Computed values

| Formula | Case | Theory | Remark | Result |
|---|---|---|---|---|
| freestanding (111)-oriented ZrO2 thin film 5 cation layers thick, cut from the ferroelectric orthorhombic Pca2_1 phase | polar axis c, with 2 H2O taken up on each face per 46 Å² cell | r2SCAN+rVV10 | this method missed its lab check; includes the effect of the field from its faces' net charge; it may have no barrier to the lower form; only metastable | E_ads per H2O on the clean slab (negative if exothermic) -1.462 eV |
| freestanding (001)-oriented HfO2 thin film 6 cation layers thick, cut from the ferroelectric orthorhombic Pca2_1 phase | polar axis c, with 1 NH3 taken up on each face per 26 Å² cell, faces named by its polarization as cut | r2SCAN+rVV10 | not checked against measurements; the film left that phase as it relaxed, and what it became depends on the search; rough, as the bare film leaves this phase | E_ads per NH3 on the clean slab (negative if exothermic) -1.182 eV |